HSE06 predicts that a (001) slab of K₂CdGeSe₄ (space group I4̄2m) (6.8 Å film) has a ⟨d_NN⟩ of 2.600 Å, a slab thickness d between the centres of the outermost atoms of 7.539 Å and a minimum distance between any two atoms of 2.277 Å.
HSE12+SOC gives substitutional In on the Al site (site 3 of 3) in Sc₂GaAl₃N₆ (space group P4mm) (1 in 12) a calculated largest eigenvalue gap in the neighborhood of the Fermi level of 2.310 eV and a calculated electronic gap between occupied and empty levels of 2.310 eV.
r²SCAN gives TiMnFePt (space group F-43m) (remark: doubtful: it includes the strain energy of another functional's geometry) a formation energy of -0.44 eV per atom.
LDA gives substitutional Ca on the In site in corundum-type In₂O₃ (space group R3̄c) (1 in 16) a total spin magnetic moment of the cell of 1 Bohr magnetons and a maximum local spin moment of 0.070 Bohr magnetons.